Simulation summary

GGA-PBEsol run on Ge5 Si7 [No. 8], neutral silicon-site vacancy (site 6 of 7), 36-atom cell, Si-rich finished: defect formation energy = 2.73 eV
r2SCAN+rVV10 run on rhombohedral BiFeO3 [R3c], neutral Bi-on-Fe antisite, 30-atom cell, from the pure elements (remark: doubtful: it includes the strain energy of another functional's geometry) finished: defect formation energy = 3.06 eV
GGA-PBEsol run on α-VSO5, neutral oxygen-site vacancy (1-fold site), 28-atom cell, from the pure elements finished: defect formation energy = 3.15 eV
GGA-PBE run on ordered In0.8Ga0.2Sb [No. 82], neutral indium antisite on the antimony site (next to 4 In), 30-atom cell, from the pure elements finished: defect formation energy = 1.41 eV
r2SCAN meta-GGA run on Ge2 Hf1 Li2 Sr1 [No. 189], neutral germanium antisite on the lithium site, 36-atom cell, from the pure elements (remark: doubtful: it includes the strain energy of another functional's geometry) finished: defect formation energy = 0.91 eV
PET-MAD-S 1.6 (machine-learned potential) run on zirconium(III) nitride [No. 139], neutral nitrogen self-interstitial, under -0.75% of biaxial strain in the (001) plane, 32-atom cell, Zr-rich finished: defect formation energy = 7.21 eV
SevenNet-l3i5+D3(BJ) (machine-learned potential) run on ordered Sn0.5Ge0.5O2 [No. 13], neutral hydrogen interstitial, 24-atom cell, from the pure elements finished: defect formation energy = 0.85 eV
GGA-PBE run on Co3NiSi4 [R3], neutral Ni vacancy, 32-atom cell, from the pure elements (remark: doubtful: it includes the strain energy of another functional's geometry) finished: defect formation energy = 1.07 eV
PET-OMAD-S (machine-learned potential) run on Ta1 Te4 W1 [No. 187], neutral tellurium-site vacancy (next to 3 Ta), 24-atom cell, from the pure elements (remark: doubtful: it includes the strain energy of another functional's geometry) finished: defect formation energy = 2.54 eV
PET-OMat-S (machine-learned potential) run on spinel CdIn2O4 [Fd-3m], neutral Cd vacancy, 28-atom cell, from the pure elements finished: defect formation energy = 5.44 eV
PET-OMAD-S (machine-learned potential) run on C3 Si1 Ta1 Ti1 [No. 44], neutral tantalum-site vacancy, 30-atom cell, from the pure elements finished: defect formation energy = 5.12 eV
GGA-PBE run on ordered Sr0.5Ca0.5CuO2 [No. 123], neutral calcium-site vacancy, 32-atom cell, from the pure elements finished: defect formation energy = 7.15 eV